{"formula": "OH-terminated m-ZrO2(-111) (4.5 bridging OH nm⁻²)", "case": "surface Zr atom (bonded to 6 O, and to S of the adsorbate; 1.2 Å below the adsorbate-free surface's top heavy atom) beside reacted BuSH (split into C4H9S (on Zr) and H (on O)), adsorbed at an areal density of 0.75/nm²", "xc": "r2SCAN ΔSCF on r2SCAN+rVV10 geometries", "remark": "its lab check passed, but had no case like this; its calibration, in a metal, may not carry over; other products may be lower; less sure for a transition metal in a compound", "Zr 3d5/2 binding energy (referenced to the vacuum level of the adsorbate-free surface, calibrated to one measured line) [eV]": 186.03}